Calculated properties

When Y<sub>2</sub>CoIrAl [Imm2, #44] is calculated with r2SCAN, the 44 component of the elastic stiffness tensor in Voigt notation is 27.3 GPa, the 55 component of the elastic stiffness tensor in Voigt notation is 49.7 GPa and the 66 component of the elastic stiffness tensor in Voigt notation is 44.5 GPa.
When C<sub>30</sub>H<sub>22</sub>Co<sub>2</sub>N<sub>4</sub>O<sub>10</sub> [P-1, #2] is calculated with r²SCAN+rVV10, the 45 component of the elastic stiffness tensor in Voigt notation is -24.5 GPa, the 46 component of the elastic stiffness tensor in Voigt notation is 7.5 GPa and the 56 component of the elastic stiffness tensor in Voigt notation is -11.8 GPa.